Computed values

EuNpO4 (C2/c), 237Np Mössbauer spectrum by r²SCAN => Np IS vs. NpAl2 -30 mm/s
neptunium(III) chloride (P63/m), 237Np Mössbauer spectrum by r²SCAN => Np IS vs. NpAl2 34 mm/s
CeBiNpN2 (I4mm), 237Np Mössbauer spectrum by r²SCAN => Np IS vs. NpAl2 -12 mm/s
Cs2Hg2NpSe5 (P2/c), 237Np Mössbauer spectrum by r2SCAN+rVV10 => Np IS vs. NpAl2 1 mm/s